r2SCAN-D4//ωB97X-D3(BJ) predicts that the gas-phase dissociation tBuNH2 → (CH3)2CNH2 + CH3 (parent molecule: tert-butylamine) (remark: not checked against measurements) has a bond cleavage energy at 0 K of 3.03 eV.